First-principles data

| compound | symmetry | case | functional | result |
|---|---|---|---|---|
| ordered Ba2Sb0.75P0.25 | No. 38 | - | PBEsol | highest zone-centre vibration of the computed cell 162.0 cm⁻¹ |
| P2S3 | No. 2 | in the As2S3 lattice | r2SCAN+D3(BJ) | highest zone-centre vibration of the computed cell 485.7 cm⁻¹ |
| ordered Cd0.25Hg0.25Zn0.5Te | No. 111 | - | HSE06 | highest zone-centre vibration of the computed cell 167.2 cm⁻¹ |
| SrLuCuS3 | Cmcm | - | PBEsol | highest zone-centre vibration of the computed cell 306.8 cm⁻¹ |
| orthorhombic SiSe2 | - | - | r2SCAN+D3(BJ) | highest zone-centre vibration of the computed cell 507.9 cm⁻¹ |
| TiSn3O8 | No. 71 | - | HSE06 | highest zone-centre vibration of the computed cell 786.3 cm⁻¹; energy of mixing from SnO2 and TiO2 in the P42/mnm structure 24.54 meV/atom |
| MgPd2Au | No. 12 | - | EAM (force field) | highest zone-centre vibration of the computed cell 339.7 cm⁻¹ |
| YFe2SiGe | I4mm | - | PET-OMat-S (machine-learned potential) | highest zone-centre vibration of the computed cell 413.4 cm⁻¹; energy of mixing from YFe2Ge2 and YFe2Si2 in the I4/mmm structure 0.920 meV/atom |
| Mg3Zn3S2Se2Te2 | C2 | - | r2SCAN | highest zone-centre vibration of the computed cell 324.3 cm⁻¹; energy of mixing from Mg3SSeTe and Zn3SSeTe in the Imm2 structure -11.76 meV/atom |
| Li3RhO4 | No. 65 | -1% (010) biaxial strain | HSE06 | highest zone-centre vibration of the computed cell 716.1 cm⁻¹; largest spin moment on one atom 0.984 μB; energy relative to the unstrained cell 0.956 meV/atom; mean in-plane stress, positive in tension -1.779 GPa |
| Ta3VPt4Al4 | P-43m | - | HSE06 | highest zone-centre vibration of the computed cell 343.8 cm⁻¹; energy of mixing from TaPtAl and VPtAl in the F-43m structure 12.79 meV/atom |
| LaAgMoWO8 | I-4 | - | HSE06 | highest zone-centre vibration of the computed cell 955.4 cm⁻¹; energy of mixing from LaAgMo2O8 and LaAgW2O8 in the I-4 structure -1.734 meV/atom |
| Mg2CdHgZn2Te6 | No. 3 | - | PET-OMat-S (machine-learned potential) | highest zone-centre vibration of the computed cell 253.9 cm⁻¹; energy of mixing from MgCdZnTe3 and MgHgZnTe3 in the P2 structure 0.267 meV/atom |
| K2PbSeSO8 | No. 160 | - | HSE06 | highest zone-centre vibration of the computed cell 1153 cm⁻¹ |
| FeVO4 | F222 | - | PET-OMat-S (machine-learned potential) | highest zone-centre vibration of the computed cell 791.4 cm⁻¹ |
| HfSnS4 | No. 10 | - | r2SCAN+D3(BJ) | highest zone-centre vibration of the computed cell 341.1 cm⁻¹ |
| CeNiGe3 | No. 42 | - | MACE-MPA-0 (machine-learned potential) | highest zone-centre vibration of the computed cell 269.3 cm⁻¹ |
| As2SeSBr2 | No. 6 | - | PET-OMat-S+D3(BJ) (machine-learned potential) | highest zone-centre vibration of the computed cell 312.9 cm⁻¹; energy of mixing from AsSeBr and AsSBr in the P21/m structure 2.466 meV/atom |
| ordered NaMg0.5Zn0.5Sb | No. 115 | - | PBEsol | highest zone-centre vibration of the computed cell 248.8 cm⁻¹ |
| ordered Mo0.5W0.5SSe | No. 8 | - | r2SCAN+D3(BJ) | highest zone-centre vibration of the computed cell 432.9 cm⁻¹; energy of mixing from MoSSe and WSSe in the Cm structure -2.444 meV/atom |
| ordered In0.5Ga1.5SSe2 | No. 8 | - | PBEsol | highest zone-centre vibration of the computed cell 369.9 cm⁻¹; energy of mixing from In2SSe2 and Ga2SSe2 in the I41md structure 0.283 meV/atom; hole mass (harmonic mean over directions) 0.351 m_e |
| K2CuAs | No. 63 | - | HSE06 | highest zone-centre vibration of the computed cell 269.3 cm⁻¹ |
| CsBrCl | No. 12 | - | r2SCAN | highest zone-centre vibration of the computed cell 237.8 cm⁻¹ |
| ordered Sc0.5Al0.5N | No. 65 | - | PBEsol | highest zone-centre vibration of the computed cell 770.7 cm⁻¹ |